Mn(SO4)2 (C2/m) by r2SCAN+U+rVV10 → cell volume per atom 12 Å³/atom
Fe3RhSb8 (P2/m) by r2SCAN meta-GGA → cell volume per atom 21 Å³/atom
Hf4PSe5 (C2/m) by r2SCAN meta-GGA → cell volume per atom 22 Å³/atom
KLuGeS3 (P21/m) by r2SCAN+rVV10 → cell volume per atom 25 Å³/atom
Ti5Co6Ga (Immm) by r2SCAN meta-GGA → cell volume per atom 13 Å³/atom
La3ON2 (Immm) by r2SCAN meta-GGA → cell volume per atom 18 Å³/atom
NbIr4Al5 (P4/mmm) by r2SCAN meta-GGA → cell volume per atom 14 Å³/atom
C15H10BrHgI2N3O (P21/m) by r2SCAN+rVV10 → cell volume per atom 13 Å³/atom